DFT results

According to DFT-PBE, LiMoON (space group P63mc, #186) has a net magnetization of 0.00 μB per atom.
At the DFT-r2SCAN level, strontium oxide (space group R3m, #160) shows a net magnetization of 0.00 μB per atom.
At the DFT-r2SCAN level, CsCuF3 (space group I4/mcm, #140) shows a net magnetization of 0.00 μB per atom.
At the r²SCAN+rVV10 level, RbBi2CuSe3S (space group Cmcm, #63) shows a net magnetization of 0.00 μB per atom.